First-principles data

DFT (PBEsol) gives the (110) facet of Y<sub>2</sub>NiZn in P4/mmm (thickness t = 9.7 Å) an electronic density of states near the Fermi level (within about 0.2 eV) of 0.777 states/eV per atom.